Simulation summary

GeC (space group R3m) by PET-MAD-S 1.6 (machine-learned potential) => formation enthalpy 0.35 eV/atom
rhodium monosilicide (space group P2_1/c, monoclinic), (100) in-plane biaxial strain of -0.5% by DFT-PBE (remark: doubtful) => electronic density of states near the Fermi level (within about 0.2 eV) 0.090 states/eV per atom
Ni4GeSi3 (space group P2_1, monoclinic) by WC (remark: doubtful: it includes the strain energy of another functional's geometry) => formation enthalpy -0.51 eV/atom
Mo3WSe8 (space group Pmm2, orthorhombic), (010) in-plane biaxial strain of +1.5% by PBE0 => calculated E_g (direct) 2.322 eV